Zr5Si3/Si(111) interface, with interfacial Te | r²SCAN with HSE06 band edges (remark: this method failed its lab check) | Schottky barrier to the conduction band 0.30 eV | Schottky barrier to the valence band 0.82 eV
Im-3m Ta(110) on P21/c Pb2O3(100) | r²SCAN+rVV10 with HSE06 band edges (remark: this method failed a lab check: a barrier's change between two metals on one substrate) | Schottky barrier to the conduction band 0.73 eV | Schottky barrier to the valence band 1.26 eV
TiAl on BeTe(001) | r²SCAN with HSE06 band edges (remark: this method failed a lab check: a barrier's change between two contacts on one III–V crystal; this method failed a lab check: a barrier's change between two nitrides or other such compounds on Si or Ge) | Schottky barrier to the conduction band 1.55 eV | Schottky barrier to the valence band 0.86 eV
NbAs2(001)/BaZrO3(110) contact | r²SCAN+rVV10 with HSE06 band edges (remark: this method failed a lab check: a barrier's change between two metals on one substrate) | Schottky barrier to the conduction band 0.59 eV | Schottky barrier to the valence band 4.09 eV